[PBEsol] SnSi4C5 (P3m1): computed direct band gap = 2.460 eV
[HSE06@PBE] AuAlHf₂O₆ (Pmm2, orthorhombic), under 5 GPa: computed direct band gap = 1.882 eV
[r2SCAN] W3SnC (Pm-3m): mean density of states in a window of roughly ±0.2 eV centred on E_F = 0.515 states/eV per atom
[PBE] Sm4Fe5Ni3 (P63/mmc): volume per atom = 16 Å³/atom